Calculated properties

monoclinic Cd₂SSe₂TeZn₂ (Cm); optB88-vdW (remark: doubtful: it includes the strain energy of another functional's geometry); energy of mixing from Zn4SSe2Te and Cd4SSe2Te in the Cm structure 10.77 meV/atom